DFT results

KLa2NbO6 (space group #12), CB electrons
functional: HSE06 with spin–orbit coupling
Seebeck coefficient (1e+18 cm⁻³ doping, 600 K): -693 μV K⁻¹
Seebeck coefficient (1e+19 cm⁻³ doping, 600 K): -494 μV K⁻¹
Seebeck coefficient (1e+20 cm⁻³ doping, 600 K): -297 μV K⁻¹
Seebeck coefficient (1e+21 cm⁻³ doping, 600 K): -106 μV K⁻¹